At the DFT-PBEsol level, Hf3Co3Ge2Si (space group P-6) shows a volume of 14.5 Å³ per atom.